Calculated properties

Calculations on Ag(111)-supported Pd6 cluster with r2SCAN+rVV10 (remark: this method missed its lab check; reactions weren't searched for, so a lower one may exist) yield an energy of a form that breaks surface bonds, relative to the lowest intact form of -0.55 eV. With r2SCAN+rVV10, we obtain for the Nb_6 cluster on the clean wurtzite ZnO(10-10) surface (remark: this method missed its lab check; reactions weren't searched for, so a lower one may exist) an energy of a form that breaks surface bonds, relative to the lowest intact form of -2.79 eV. With r2SCAN+rVV10, we obtain for Re_6 on clean GaAs(110) (remark: this method missed its lab check; reactions weren't searched for, so a lower one may exist) an energy of a form that breaks surface bonds, relative to the lowest intact form of -1.43 eV. With r2SCAN+rVV10, we obtain for a 5-atom Pt cluster on CH₃-terminated Si(111), with one CH₃ per top-layer Si atom (remark: this method missed its lab check; reactions weren't searched for, so a lower one may exist) an energy of a form that breaks surface bonds, relative to the lowest intact form of -7.51 eV. With r2SCAN+rVV10, we obtain for a 2-atom Pd cluster on monolayer 1T-SnS2 (remark: this method missed its lab check; reactions weren't searched for, so a lower one may exist) an energy of a form that breaks surface bonds, relative to the lowest intact form of -0.49 eV. Calculations on Nb4 supported on trimethylsilylated α-cristobalite SiO₂(101) with OSiMe3 and OH surface densities of 2.4 and 2.4 nm⁻², respectively with r2SCAN+rVV10 (remark: this method missed its lab check; reactions weren't searched for, so a lower one may exist) yield an energy of a form that breaks surface bonds, relative to the lowest intact form of -2.96 eV. Calculations on a 5-atom niobium cluster supported on clean CoSi₂(111) with Si-Co-Si trilayer termination with r2SCAN+rVV10 (remark: this method missed its lab check; reactions weren't searched for, so a lower one may exist) yield an energy of a form that breaks surface bonds, relative to the lowest intact form of -0.29 eV. Calculations on Nb_5 cluster on Ru(0001) fully covered with H occupying the fcc hollow sites with r2SCAN+rVV10 (remark: this method missed its lab check; reactions weren't searched for, so a lower one may exist) yield an energy of a form that breaks surface bonds, relative to the lowest intact form of -5.77 eV.